First-principles data

ordered Ge0.25Si0.75 (space group P-4m2), Ir_Ge defect, alloy with an ordered atomic arrangement by r²SCAN with HSE06 band edges (remark: spin-orbit coupling matters here, and is left out; less sure for a partly filled d or f shell; this method missed its lab check) → (+/0) donor level above the valence band 0.50 eV, (+/0) donor level below the conduction band 0.42 eV
cubic In2O3, (Si_In + O_i) complex, charge-state-specific ground-state geometry by r2SCAN meta-GGA (remark: not checked against measurements) → (+/-) transition level above the valence band 1.46 eV, dε(+1/-1)/dP, referenced to the VBM 29 meV/GPa, pressure derivative of the (+1/-1) level depth below the conduction-band minimum 5 meV/GPa